DFT results

Q: What does DFT-PBEsol give for La8Co [Fm-3m, #225] (partner: Mg(0001), face: (1 1 1)) (remark: relaxed again to a volume 11% smaller than its try's)?
A: The work of adhesion to Mg(0001) (PBEsol) is 1.33 J/m^2, the PBEsol-calculated adhesion-to-cohesion ratio for contact with magnesium (0001) is 1.06 and the γ_int with Mg(0001) (PBEsol) is 0.00 J/m^2.